DFT results

Calculations on cleavage along the (10-14) plane of AlN (P6_3mc, No. 186) (wurtzite, cleaved between planes 0.38 Å apart, Al-terminated on both faces) with PBEsol on rescaled r2SCAN geometries (remark: not checked against measurements; may be of another magnetic state; the clean faces are a reconstruction, which may need heat to form; may depend on the slab's thickness) yield a relaxed cleavage energy (sum over both faces, 1×1 cell) of 5.80 J m-2.